DFT results

amorphous SiO2 with 4.1 OH/nm², reaction O-H* + AlMe2(OiPr) → O-AlMe2* + iPrOH (AlMe2(OiPr) = isopropoxodimethylaluminium) at a full inhibitor layer of bis(dimethylamino)dimethylsilane (bound by SiMe2(NMe2)2 + H* → SiC4H12N* + C2H7N; 2.1 per nm²), less one molecule per cell,, simulation cell cross-section 1.45 nm² by optB88-vdW//r²SCAN+rVV10 (remark: not checked against measurements; one patch of a glass that a learned potential made; the reference layer relaxed to a lower form; the slab has a lower form) -> transition-state energy (relative to the separated reactants) -1.00 eV, activation barrier (from the adsorbed state) 0.69 eV, reaction energy (from the separated reactants to the adsorbed products) -1.86 eV, reaction energy (from the separated reactants to the separated products) -0.36 eV